Simulation summary

cristobalite-type boron orthophosphate, temperature: 300 by DFT (r2SCAN) => κL along the highest-κ direction at 300 K (r2SCAN, BTE) 57.44 W/(m K), direction-averaged phonon thermal conductivity of the isotopically pure crystal at 300 K from the Boltzmann transport equation with r2SCAN 54.92 W/(m K), four-phonon scattering fraction for heat-carrying modes at 300 K from the Boltzmann transport equation with r2SCAN 8.0 %, phonon mean-free-path at a normalised accumulated thermal conductivity of 0.5 at 300 K (Peierls–Boltzmann equation, r²SCAN) 52.8 nm, a-axis lattice thermal conductivity at 300 K (r2SCAN, phonon BTE) 57.44 W/(m K), component of the lattice thermal conductivity tensor along b at 300 K (DFT-r2SCAN, BTE) 57.44 W/(m K)
AcN (actinium mononitride) [#186], temperature: 300 by DFT (r2SCAN) => κL along the highest-κ direction at 300 K (r2SCAN, BTE) 31.64 W/(m K), direction-averaged phonon thermal conductivity of the isotopically pure crystal at 300 K from the Boltzmann transport equation with r2SCAN 26.41 W/(m K), four-phonon scattering fraction for heat-carrying modes at 300 K from the Boltzmann transport equation with r2SCAN 5.0 %, phonon mean-free-path at a normalised accumulated thermal conductivity of 0.5 at 300 K (Peierls–Boltzmann equation, r²SCAN) 62.0 nm, a-axis lattice thermal conductivity at 300 K (r2SCAN, phonon BTE) 23.77 W/(m K), component of the lattice thermal conductivity tensor along b at 300 K (DFT-r2SCAN, BTE) 23.77 W/(m K)
Ca7Si2Bi2 [R-3m], temperature: 300 by DFT (r2SCAN) => κL along the highest-κ direction at 300 K (r2SCAN, BTE) 1.89 W/(m K), direction-averaged phonon thermal conductivity of the isotopically pure crystal at 300 K from the Boltzmann transport equation with r2SCAN 1.70 W/(m K), four-phonon scattering fraction for heat-carrying modes at 300 K from the Boltzmann transport equation with r2SCAN 5.6 %, phonon mean-free-path at a normalised accumulated thermal conductivity of 0.5 at 300 K (Peierls–Boltzmann equation, r²SCAN) 31.5 nm, a-axis lattice thermal conductivity at 300 K (r2SCAN, phonon BTE) 1.89 W/(m K), component of the lattice thermal conductivity tensor along b at 300 K (DFT-r2SCAN, BTE) 1.89 W/(m K)
Ga4Si3O12 [I-42d], temperature: 300 by DFT (r2SCAN) => κL along the highest-κ direction at 300 K (r2SCAN, BTE) 10.70 W/(m K), direction-averaged phonon thermal conductivity of the isotopically pure crystal at 300 K from the Boltzmann transport equation with r2SCAN 9.85 W/(m K), four-phonon scattering fraction for heat-carrying modes at 300 K from the Boltzmann transport equation with r2SCAN 2.6 %, phonon mean-free-path at a normalised accumulated thermal conductivity of 0.5 at 300 K (Peierls–Boltzmann equation, r²SCAN) 83.2 nm, a-axis lattice thermal conductivity at 300 K (r2SCAN, phonon BTE) 10.70 W/(m K), component of the lattice thermal conductivity tensor along b at 300 K (DFT-r2SCAN, BTE) 10.70 W/(m K)
Ga4SnO8 [C2/m] by DFT (r2SCAN) => κL along the highest-κ direction at 300 K (r2SCAN, BTE) 20.32 W/(m K)
As3Ga2In [#119], temperature: 300 by r2SCAN+rVV10 => κL along the highest-κ direction at 300 K (r2SCAN, BTE) 22.53 W/(m K), direction-averaged phonon thermal conductivity of the isotopically pure crystal at 300 K from the Boltzmann transport equation with r2SCAN 20.18 W/(m K), four-phonon scattering fraction for heat-carrying modes at 300 K from the Boltzmann transport equation with r2SCAN 11.2 %, phonon mean-free-path at a normalised accumulated thermal conductivity of 0.5 at 300 K (Peierls–Boltzmann equation, r²SCAN) 187.5 nm, a-axis lattice thermal conductivity at 300 K (r2SCAN, phonon BTE) 22.53 W/(m K), component of the lattice thermal conductivity tensor along b at 300 K (DFT-r2SCAN, BTE) 22.53 W/(m K)
Li2Si2O5 (LS2) [#44], temperature: 300 by DFT (r2SCAN) => κL along the highest-κ direction at 300 K (r2SCAN, BTE) 80.63 W/(m K), direction-averaged phonon thermal conductivity of the isotopically pure crystal at 300 K from the Boltzmann transport equation with r2SCAN 35.43 W/(m K), four-phonon scattering fraction for heat-carrying modes at 300 K from the Boltzmann transport equation with r2SCAN 6.1 %, phonon mean-free-path at a normalised accumulated thermal conductivity of 0.5 at 300 K (Peierls–Boltzmann equation, r²SCAN) 50.4 nm, a-axis lattice thermal conductivity at 300 K (r2SCAN, phonon BTE) 80.63 W/(m K), component of the lattice thermal conductivity tensor along b at 300 K (DFT-r2SCAN, BTE) 13.66 W/(m K)
As2CaGa2Si2 [#166], temperature: 300 by DFT (r2SCAN) => κL along the highest-κ direction at 300 K (r2SCAN, BTE) 16.01 W/(m K), direction-averaged phonon thermal conductivity of the isotopically pure crystal at 300 K from the Boltzmann transport equation with r2SCAN 14.21 W/(m K), four-phonon scattering fraction for heat-carrying modes at 300 K from the Boltzmann transport equation with r2SCAN 8.2 %, phonon mean-free-path at a normalised accumulated thermal conductivity of 0.5 at 300 K (Peierls–Boltzmann equation, r²SCAN) 39.2 nm, a-axis lattice thermal conductivity at 300 K (r2SCAN, phonon BTE) 16.01 W/(m K), component of the lattice thermal conductivity tensor along b at 300 K (DFT-r2SCAN, BTE) 16.01 W/(m K)